MgPt5Si(001) surface [P4/mmm, tetragonal] by r2SCAN meta-GGA => E_vac − EF 5.0 eV
Gd3GaO6 [Cmc21, orthorhombic], U: 5, valence: 3 by r2SCAN+U, with Gd³⁺ and U = 5 eV => r2SCAN+U band gap including 4f electrons 4.07 eV
KLa2NbO6 [C2/m, monoclinic], neutral La monovacancy, La-rich growth conditions by r2SCAN meta-GGA => defect formation enthalpy ΔHf 13.6 eV
Ba2Al3Si(010) surface [Pmm2, orthorhombic] by r2SCAN meta-GGA => E_vac − EF 2.4 eV